According to r2SCAN meta-GGA, cubic Mn₈Pd₁₅Ge₈F (No. 216) has a magnetization M of 1.09 μ_B/atom.

According to r2SCAN+rVV10, a trigonal Nb₄C₃Sb₂(0001) slab (No. 164) has a surface energy σ of 0.20 J m-2.

According to r2SCAN meta-GGA, Ti2MnFe3Ge2 (P-4m2) (remark: the magnetic order is undecided) has a magnetization M of 0.12 μ_B/atom.

According to r2SCAN+rVV10, the (100) surface of Mg7MoInSn7Sb16 (P1) has a surface energy σ of 0.58 J m-2.

According to HSE06 hybrid DFT, tetragonal YCuOS (No. 129) has a theoretical electronic band gap of 2.69 eV.

At the r2SCAN meta-GGA level, interstitial H (Hᵢ) in tetragonal Ni₂RhPt (No. 123) shows a H binding energy (one added atom) of 0.00 eV, a ΔV_rel(H_i) of 2.0 Å^3, a M_tot(host cell + one H atom) − M_tot(host cell) of -0.73 μB and a net magnetic moment reduction caused by one added H atom of 0.73 μB.

According to HSE06 hybrid DFT, triclinic NiNb₇V₇AsO₃₂ (No. 1) has a Heyd–Scuseria–Ernzerhof (HSE06) bulk modulus B of 223 GPa, a shear modulus calculated with the HSE06 hybrid functional of 109 GPa and a modulus of elasticity (HSE06) of 280 GPa.

At the r2SCAN+rVV10 level, a tetragonal NaCuAl₂Te₄(101) slab (No. 82) shows a surface energy σ of 0.37 J m-2.